Simulation summary

monoclinic Y₅GeTe₅ (C2/m) | r²SCAN+rVV10 | real part of the dielectric function at 633 nm 7.4 | ε″(633 nm) 5.5
monoclinic CaPt₂Al₃ (C2/m) | r2SCAN | real part of the dielectric function at 633 nm -12 | ε″(633 nm) 14